[PBEsol] CaCuF4 (I4/mcm, tetragonal), on the lattice of CaFeF4: maximum local spin moment = 0.714 μB
[r²SCAN] EuRh2As2 (I4/mmm, tetragonal), on the lattice of EuFe2As2: maximum local spin moment = 6.432 μB
[PBE+U] CdMnS2 (P3m1, trigonal) (remark: not the ground state): maximum local spin moment = 4.254 μB
[PBE] VOsC2 (Pnma, orthorhombic): maximum local spin moment = 0.000 μB
[PBEsol] NaV2O4 (Fd-3m, cubic): maximum local spin moment = 1.149 μB
[PBE] ScCr2Ge2 (P2/c, monoclinic): maximum local spin moment = 2.580 μB
[HSE06] Bi2TiFeO6 (Amm2): maximum local spin moment = 3.630 μB
[PBE+U] BaFe2TiO6 (R3, rhombohedral): maximum local spin moment = 4.096 μB